tetrataenite (NiFe) by GGA-PBEsol => lowest optical phonon at the zone centre (negative if imaginary) 213.4 cm⁻¹
TiCo6Ge3Si3 (P-6m2) by r²SCAN => formation energy -0.34 eV/atom